Computed values

HSEsol predicts that the ZrCu2SSeTe (001) surface (C2/m, No. 12) (thickness t = 7.0 Å) has a theoretical smallest direct gap of 1.023 eV.